{"formula": "θ-Al2O3", "sg": "C2/m", "case": "Hf on Al's site next to a vacancy of Al, charge 0, spin 1, on the Al site with 4 O at a mean 1.77 Å and the Al site with 4 O at a mean 1.77 Å, about Cs symmetry, nucleus: O with 3 Al at 1.77 to 1.89 Å, 2.49 Å from the atom with the most spin, mean of 2 alike", "xc": "PBEsol on HSE06 geometries", "remark": "the ground state is unsure", "Fermi contact hyperfine coupling a_iso of ¹⁷O [MHz]": -9.10, "anisotropic part b of the ¹⁷O hyperfine interaction (A∥ = a_iso + 2b) [MHz]": -11.4, "oxygen-17 quadrupole coupling constant (QCC) [MHz]": 1.01, "net spin within the atom's Voronoi cell [electrons]": 0.139}
{"formula": "m-hafnium oxide", "case": "Rhᵢ, charge 0, spin 1/2, about C1 symmetry, nucleus: O with 3 Hf at 2.09 to 2.23 Å and 1 Rh at 2.11 Å, 2.11 Å from the atom with the most spin", "xc": "DFT-HSE06", "remark": "this charge is never the stable one", "Fermi contact hyperfine coupling a_iso of ¹⁷O [MHz]": -24.6, "anisotropic part b of the ¹⁷O hyperfine interaction (A∥ = a_iso + 2b) [MHz]": -9.82, "oxygen-17 quadrupole coupling constant (QCC) [MHz]": -2.75, "quadrupole asymmetry parameter": 0.54, "net spin within the atom's Voronoi cell [electrons]": 0.055, "site-projected net spin of s character (PAW sphere) [electrons]": 0.003}